Computed values

* amorphous In-Ga mixed oxide with a molar In-to-Ga ratio of 2:1, O atom (bonded to 3 In and 1 Ga; 3.23 Å from the defect) at interstitial H (charge +1; as a hydroxyl; nearest metals In at 2.5 Å, In at 2.6 Å, Ga at 2.6 Å, In at 3.0 Å and In at 3.3 Å): LAK on r²SCAN geometries (remark: such values missed their lab check; a learned potential made the glass) NQCC C_Q for ¹⁷O 1.88 MHz
* antipolar orthorhombic (Pbca) HfO2 with Sc on 12.5% of the cation sites and compensating vacancies on 3.12% of the O sites, clamped to the polar phase's (111) plane at -2% biaxial strain, in its own lowest orientation, one quasi-random Hf28Sc4O62 cell: DFT-LDA (remark: not checked against measurements) energy difference from the polar Pca2_1 film, E − E_film(Pca2_1) -12.1 meV per formula unit
* a-Ta₂O₅ (4.7 OH/nm²), surface O atom (bonded to Ta; accepting an H bond from N; 0.4 Å below the adsorbate-free surface's top heavy atom) beside the adsorbed product of the step O-Zr(NMe2)3* + H2O → O-Zr(NMe2)2(OH)* + HNMe2 (earlier: Zr(NMe2)4 binds at O-H and loses NMe2 as HNMe2), surface coverage 0.79 nm⁻²: r²SCAN ΔSCF on r²SCAN+rVV10 geometries (remark: its lab check passed, but had no case like this; one small patch, and a learned potential made the glass; the surface is metastable, as it has a lower form; one NMe2 had taken a further hydrogen beforehand, which the equation doesn't show; the product may have lower forms) EB(O 1s) (adsorbate-free surface E_vac = 0, calibrated to one experimental line) 534.37 eV, O 1s binding energy shift relative to the substrate peak -0.87 eV, O 1s XPS shift due to initial-state effects, measured from the substrate's own peak -0.89 eV, final-state term of ΔEB(O 1s) relative to the substrate peak 0.02 eV
* bare (010) surface of β-Ga₂O₃, reaction Ga(dmae)2* + Hdmae(g) → Ga(dmae)3* + H* (on O) (dmae = 2-dimethylaminoethoxide) at a top Ga atom (originally bonded to 3 O), cell area 1.37 nm²: rev-vdW-DF2//r²SCAN+rVV10 (remark: not checked against measurements; a state may be metastable; crowded by its periodic images; the surface is metastable, as it has a lower form) ligand-uptake reaction energy -1.15 eV
* adsorbed SiHCl₂ on iPr-amd-precovered (1.3 nm⁻²) Ni/Si-terminated NiSi(111), 1.54 nm² cell, iPr-amd: N,N'-diisopropylacetamidinate: rev-vdW-DF2 Bader net charge Q_ads -0.35 e, ΔΦ_ads 0.25 eV, harmonic ν_max of the adsorbate 2125 cm^-1
* gas-phase proton-transfer reaction MoOCl₄ + HBr → MoOBrCl₃ + HCl: transition-state theory with Eckart tunneling on r²SCAN-D4//ωB97X-D3(BJ) (remark: the same calculation in ωB97M-V missed its lab check on rates) log10 of the bimolecular rate constant in cm³/(molecule·s) at 100 °C (high-pressure limit) -17.7, log10 of the bimolecular rate constant in cm³/(molecule·s) at 200 °C (high-pressure limit) -16.7, log10 of the bimolecular rate constant in cm³/(molecule·s) at 300 °C (high-pressure limit) -16.1, log10 of the bimolecular rate constant in cm³/(molecule·s) at 400 °C (high-pressure limit) -15.6
* H-Ge(111) surface with each top Ge atom singly terminated, etch step (*Ge)GeH2(OH) + HCl(g) → *GeH + GeH2Cl(OH)(g) (HCl breaking the last Ge-Ge back bond), in-plane cell area of 1.25 nm²: r²SCAN+rVV10 (remark: this method missed its lab check on barriers) activation energy from the adsorbed state 1.56 eV, transition state energy ETS referenced to the free reactants 1.15 eV, ΔE‡_rev (adsorbed products → TS) 1.58 eV
* bare InAs(110), band of the antisymmetric C-H stretch of CH3 bonded to Si (6 modes per cell) at the reacting site after the step SiMe3(NMe2) → SiMe3* + NMe2*, 1.6 nm² cell: r²SCAN+rVV10 (remark: the product may have lower forms) intensity-weighted band centre (harmonic) 3084 cm^-1, Morse estimate of the anharmonic vibrational wave number 2955 cm^-1, harmonic vibrational frequency upon H-to-D isotopic substitution 2281 cm^-1
* SiC (carborundum) in F4̄3m, interstitial lithium at the 30° Shockley partial with an carbon core, Burgers vector 1/6⟨112⟩, line along ⟨110⟩, glide plane (111), core structure: glide set, with its core atoms paired along the line, one defect per 12.3 Å of line: dielectric-dependent r²SCAN hybrid on r²SCAN geometries (remark: the same calculation in r2SCAN missed its lab check in Si) dislocation binding energy of the defect with charge +1, positive if attractive 0.47 eV
* c-SrTiO₃:Zr (Pm-3m) with Zr_Ti on 6.25% of Ti sites, 1.0×10²¹ cm⁻³, neutral dopants in a periodic supercell, undoped r2SCAN lattice parameters, without SOC: HSE06 on r²SCAN geometries (remark: not checked against measurements) calculated Eg (undoped host) 3.306 eV
* amorphous SiO₂ with 4.1 F atoms/nm², C atom (bonded to 2 H, N and C; one of 4 alike) of intact adsorbed Hf(NEtMe)4, surface coverage 0.69 nm⁻²: HSE06 ΔSCF on r²SCAN+rVV10 geometries (remark: its lab check passed, but had no case like this; one small patch, and a learned potential made the glass; the surface is metastable, as it has a lower form) EB(C 1s) (adsorbate-free surface E_vac = 0, calibrated to one experimental line) 291.35 eV
* BaTiO₃-based perovskite alloy with 6 Nd on the Ba sublattice and 6 Al on the Ti sublattice per 8 formula units, one quasi-random cell, stress-free, space group Ama2: DD-PBE0 on r²SCAN+rVV10 geometries (remark: not checked against measurements; 4f levels left out) calculated energy gap 4.50 eV
* the reaction RuH2(PF3)4(g) + 3/2 [Al(CH3)2Cl]2(g) + 1/2 H2(g) → RuAl(s) + 2 Al(CH3)3(g) + 4 PF3(g) + 3 HCl(g): rev-vdW-DF2 (remark: this method missed its lab check, putting depositions too far uphill) ΔG_rxn (400 °C, each gas at 1 bar) -0.36 eV
* monoclinic zirconium oxide, Hf hopping between interstitial positions, path: the lowest for long-range travel along one line, charge +2: r²SCAN (remark: a rival form or path lies close; it may have changed its form; not checked against measurements) migration barrier at a hydrostatic volumetric strain of -1.5% 2.597 eV, migration energy at -1% strain under uniaxial stress along [100] 2.434 eV
* attack of HF(aq) that breaks the Si–N bond of SiF₃-N(SiH₃)₂ (a cluster representing silicon nitride), A-type (associative) path, +1 explicit H2O, 1 M etchant: B3LYP-D4/C-PCM (remark: this method missed its lab check; ωB97M-V's Si-N barriers are far below those from measured etch rates) Gibbs energy change at 25 °C on going from the structure at the foot of the ωB97M-V barrier to the one at its top 71.7 kJ/mol
* 4H-SiC (P63mc) with Cd on 2.78% of the Si sites (1.3×10²¹ cm⁻³), periodic array of neutral dopants, site beside 4 C (hexagonal), at the undoped r2SCAN lattice, site symmetry 3m, no spin-orbit coupling: TASK on r²SCAN geometries (remark: not checked against measurements; another form is close in energy, and other methods may prefer it) conduction-band shift ΔEc relative to the undoped crystal, aligned at the host cores 0.142 eV, spectral weight retained by the conduction band edge 94 %, Cd character of the CBM 1.5 %, conduction-band-edge spin splitting ΔEc (minority − majority) 0.025 eV
* zinc-blende indium monophosphide in F4̄3m, Rh replacing In (Rh_In), most favourable atomic arrangement for each defect charge: DD-r²SCAN relaxation volume of the defect with charge +1, electron chemical potential at the VBM -15.5 Å3, relaxation volume of the defect with charge +1, electron chemical potential at the CBM -1.4 Å3, (dE_f/dε_∥)_min over orientations, (001) biaxial strain, tension positive, q = +1, EF = E_VBM 28 meV/%, biaxial strain coefficient of the defect formation energy ((001) plane, tensile positive), highest value over all orientations, charge state +1, Fermi energy at the valence-band edge 79 meV/%, strain sensitivity of the defect formation energy under [110] uniaxial tensile stress, signed minimum over orientations (q = +1, Fermi level at VBM) -16 meV/%, max ∂E_form/∂ε for [110] uniaxial stress, tension positive, maximum taken over orientations, charge state q = +1, εF = VBM 44 meV/%
* Al(111) surface, no adsorbates or surface termination groups, reaction WF5* → WF4* + F* (further dissociation; following WF6 → WF5* + F*; the grafted W is bonded to four Al of the surface), surface supercell of 1.10 nm²: r²SCAN+rVV10 (remark: not checked against measurements; a structure isn't fully relaxed; the initial surface has a lower form; the starting surface has a lower form) reaction energy for forming the product at the most favourable site found -0.96 eV
* O-atom transfer RhCl(PF₃)₂(g) + N₂O(g) → RhOCl(PF₃)₂(g) + N₂(g): ωB97X-D3(BJ) (remark: a species has a lower, rearranged form) molar reaction entropy ΔrS at T = 298 K and p = 1 bar 13.7 J/(mol K), zero-point vibrational energy contribution to the heat of reaction -10.9 kJ/mol
* CH₂ adsorbed on an aluminum-terminated Al₃Ti(110) slab precovered with 12.1 carbon atoms per nm², A = 1.4 nm²: rev-vdW-DF2 (remark: the surface itself rearranges; the layer rearranges into a lower form than its reference; an adsorbed state may be short-lived; the search may have missed a lower arrangement of the layer; may include a further rebuilding of the surface) shortest C–Al bond length between adsorbate and surface 1.98 Å, length of the C–H bond in the adsorbed state 1.10 Å
* aqueous In-P scission with OH⁻ as the etching species (In(OH)₂(H₂O)-PH₂ cluster for InP), no additional explicit H2O molecules, 1 mol/L etchant, hydrolytic route: ωB97M-V/C-PCM//B3LYP-D4 (remark: this method missed its lab check; in ωB97M-V/SMD it lies below a neighboring minimum, so is no barrier from that side; includes the metal's uptake of water; the metal may hold too few waters; with so few waters the separated reactants lie too high, so the etchant seems too reactive) ΔG(separated reactants → TS2) at 25 °C (H transfer) -16.7 kJ/mol
* hydroxylated monoclinic HfO2(-111), with 2.3 terminal OH and 2.3 bridging OH per nm², then modified (OH replaced by F: 3.1 per nm²), recoil ejection of HfF from the surface, kick along the outward normal to the group HfF as a whole with ligands that it shared with its neighbours, which has 6 Hf-O and 1 F-Hf bonds to the surface and whose Hf lies 2.66 Å below the highest atom, 1.31 nm² cell at 0 K, one trajectory after a recoil of 22.49 eV, the departing fragment being the kicked atoms with any ligands that hung on them, less any that have broken away: r²SCAN molecular dynamics (remark: may be off, as the trajectory didn't conserve energy well) normal kinetic energy of the departing fragment at 11.8 fs 20.35 eV, normal kinetic energy of the departing fragment at 23.8 fs 17.10 eV, normal kinetic energy of the departing fragment at 35.8 fs 14.31 eV, normal kinetic energy of the departing fragment at 49.3 fs 11.83 eV, normal kinetic energy of the departing fragment at 65.8 fs 9.95 eV, normal kinetic energy of the departing fragment at 82.3 fs 8.56 eV
* CuAl₂ (copper dialuminide) in I4/mcm, Re diffusion by exchange with a vacancy, substituting for Al, as a complex with a vacant Al site: r²SCAN (remark: this method missed its lab check) activation energy for diffusion with a frozen-in vacancy concentration 1.19 eV
* Na at an W site in a-W₅₀Si₂₀N₃₀, avg. over sites: RPBE on r²SCAN geometries (remark: not checked against measurements; a learned potential made the glass; some hops differ from the host atom's; only 2 sites gave a value; sites were chosen for an easy hop of the host's atom) binding energy to a neighboring W vacancy (positive = attractive) 0.52 eV
* an N vacancy near the interface of pseudomorphic Al0.25Ga0.75N on GaN(0001), 6.2 Å into the GaN from interface 2, the N face, (000-1), of GaN against Al0.25Ga0.75N, total charge +2, reaction: H in the N vacancy → the vacancy + H on a nearby anion: HISS + transition-state theory with a kT/h prefactor (remark: one path at one site in one model; not checked against measurements) log10 of the ZPE-corrected forward rate constant in s⁻¹ at 125 °C -21.0, log10 of the ZPE-corrected forward rate constant in s⁻¹ at 400 °C -6.9
* Ta(NMe2)5 adsorbed on GaN(0001), with NH2 on three in four of the top Ga atoms and NH3 on the rest, not dissociated, surface concentration 0.95E14 cm-2: r²SCAN+rVV10 (remark: not checked against measurements; the slab has an unscreened polarization field) adsorption energy, negative when adsorption is favourable -0.82 eV
* amorphous In-Ga-Zn oxide (In:Ga:Zn = 1:2:1), Zn atom (neighbours O at 1.97, 1.97, 2.03 and 2.07 Å; nearest metal Ga at 2.78 Å; 2.9 Å from the defect) at interstitial H (charge +1; as a hydroxyl; nearest metals Ga at 2.5 Å, Ga at 2.5 Å, Zn at 2.9 Å, In at 3.0 Å and In at 3.9 Å): r²SCAN ΔSCF (remark: not checked against measurements; a learned potential made the glass; without the cell's charged background, about 0.2 eV higher per unit of positive charge) Zn 2p chemical shift in binding energy, referenced to the average of all Zn sites in the defect-free film 0.41 eV
* reaction Zr(N(CH3)2)3(Cp)* + H* → Zr(N(CH3)2)3* + CpH* on Al-terminated D023-ZrAl3(110): harmonic transition-state theory on optB88-vdW//rev-vdW-DF2 (remark: the same calculation in rev-vdW-DF2 missed its lab check on barriers; a lower path, on which other bonds change too, may exist; a lower minimum lies just before the saddle) log10 of the forward rate constant in site⁻¹ s⁻¹ at 200 °C and unit coverages -2.1, log10 of the forward rate constant in site⁻¹ s⁻¹ at 300 °C and unit coverages 0.4, log10 of the forward rate constant in site⁻¹ s⁻¹ at 400 °C and unit coverages 2.2
* MoCl₄* dissociation into MoCl₃* and Cl* on Si-terminated Mo₃Si(110) with 5.9 preadsorbed I atoms per nm², A = 1.35 nm²: optB88-vdW//rev-vdW-DF2 (remark: the same calculation in rev-vdW-DF2 missed its lab check on clean surfaces' barriers) ETS − EIS, with the adsorbed reactant as initial state 0.88 eV, ETS relative to the gas-phase reactant 0.37 eV
* MgO (magnesium monoxide) in Fm3̄m, Ga–vacancy defect pair (Ga_Mg–V_Mg), most favourable atomic arrangement for each defect charge: HSEsol (remark: the supercell may bias an open shell's anisotropy; not checked against measurements) min. slope of formation energy vs. (001) biaxial tensile strain across orientational variants of the defect, charge 0 -17 meV/%, maximum dE_f/dε over defect orientations for biaxial tensile strain in the (001) plane, charge state 0 25 meV/%, dE_f/dε for uniaxial stress ∥ [110] (ε > 0 in tension, q = 0, min. over orientations) -8 meV/%, strain derivative of the defect formation energy for uniaxial stress along [110] (tensile strain positive), charge state 0, maximum over defect orientations 26 meV/%
* HfN in Fm-3m, Rh migration by the interstitial mechanism: r²SCAN net atomic charge of Rh from Bader analysis, lowest-energy state -1.46 e, magnetic moment of the rhodium atom in the minimum-energy configuration 0 Bohr magnetons, ground-state relaxation volume 25.9 Å3, shortest Rh-N distance in the lowest-energy state 1.96 Å, shortest Rh-Hf distance in the lowest-energy state 2.38 Å
* the gas-phase protolysis ScBr3 + (CH3)2NNH2 → Sc(CH3N(CH3)NH)Br2 + HBr: PW6B95-D3(BJ)//ωB97X-D3(BJ) (remark: the same calculation in ωB97M-V missed its lab check on transition metals' reaction enthalpies) enthalpy of reaction at 298 K 10.0 kJ/mol